Simulation summary

| Compound | Symmetry | Functional | Remark | K/G | Speed of longitudinal sound waves [km/s] | v$_{t}$ [km/s] | Mean acoustic wave velocity [km/s] | Debye temperature [K] | Amorphous limit of the lattice thermal conductivity [W/(m·K)] |
|---|---|---|---|---|---|---|---|---|---|
| α-CaAlF5 | C2/c | DFT (r2SCAN) | - | 2.12 | 6.88 | 3.70 | 4.13 | 523 | 1.4 |
| Zn$_{2}$Ti$_{5}$C$_{3}$ | R$\bar{3}$m, no. 166 | DFT (r2SCAN) | metallic, and in good metals electrons carry most of the heat | 1.58 | 7.19 | 4.21 | 4.67 | 591 | 1.6 |
| C$_{8}$H$_{14}$K$_{2}$O$_{12}$ | P2$_{1}$/c, no. 14 | r2SCAN+rVV10 | - | 1.83 | 4.56 | 2.56 | 2.85 | 400 | 1.2 |
| Mg2TiAl5 | I4/mmm | DFT (r2SCAN) | metallic, and in good metals electrons carry most of the heat | 1.78 | 7.21 | 4.08 | 4.54 | 526 | 1.3 |
| Ca2Pt3 | Cmce | DFT (r2SCAN) | metallic, and in good metals electrons carry most of the heat | 2.69 | 3.80 | 1.89 | 2.12 | 229 | 0.55 |
| SrGeSeO$_{6}$ | P312, no. 149 | DFT (r2SCAN) | - | 1.95 | 6.44 | 3.55 | 3.96 | 507 | 1.4 |
| Ga$_{4}$Ir$_{5}$Sr$_{2}$ | Fmmm, no. 69 | DFT (r2SCAN) | metallic, and in good metals electrons carry most of the heat | 2.33 | 4.22 | 2.20 | 2.47 | 275 | 0.67 |
| AlZn$_{2}$Pt$_{3}$Zr$_{3}$ | Amm2, no. 38 | DFT (r2SCAN) | metallic, and in good metals electrons carry most of the heat | 2.86 | 4.71 | 2.30 | 2.59 | 296 | 0.77 |